DFT results

monoclinic LaHfO2(AsO4) (space group P21/c) / r2SCAN+rVV10 / E_f -2.97 eV/atom
rhombohedral BaFe4O4(AsO4)2 (space group R3m) / r2SCAN+U / μ₀M (noncollinearity allowed) 0.00 T / net magnetisation per magnetic atom with non-collinear spins allowed 0.00 μB
tetragonal Nb5MoSb2 (space group P42/mcm) / r2SCAN meta-GGA / K0 190 GPa
tetragonal Ba2Zn4Mn2As2Te5 (space group I-4m2) / r2SCAN+rVV10 / maximum local moment m_max 3.97 μB / volume magnetization μ0M 0.00 T / ferromagnetic stabilization energy relative to the lowest competing magnetic order -426 meV per magnetic atom
rhombohedral Sm2Mn2Co15 (space group R-3m), double counting: fixed, bands: r2scan, kelvin: 600 / r2SCAN+DMFT at 600 K with a fixed double counting, paramagnetic (remark: 4f levels left out; 4f moments left out) / DMFT gap in the paramagnetic phase 0.0 eV / instantaneous local moment from dynamical mean-field theory 3.39 μB
monoclinic Sb2F5 (space group P21) / r2SCAN+rVV10 / computed minimum vertical gap between the valence and conduction bands 1.67 eV
Mn3F8 (space group P21/c), double counting: following, bands: r2scan, kelvin: 600 / r2SCAN+DMFT at 600 K / relative contribution of one type of magnetic ion to the states at the poorer band edge (DMFT) 84 %
orthorhombic Ca3MnN3 (space group Cmcm) / r2SCAN meta-GGA / average volume per atom 15.2 Å3/atom
orthorhombic SrMg5Ge3 (space group Pnma) / r2SCAN meta-GGA / average volume per atom 21.9 Å3/atom
orthorhombic Ge5RuO12 (space group Cmmm) / r2SCAN meta-GGA / E_f -1.70 eV/atom
orthorhombic CuNi4Se5 (space group Cmcm) / r2SCAN+rVV10 / maximum local moment m_max 1.03 μB / volume magnetization μ0M 0.00 T / Fermi-level spin polarization magnitude 0.00 %
monoclinic Cu9Ge (space group P21/m) / r2SCAN meta-GGA / E_f 0.01 eV/atom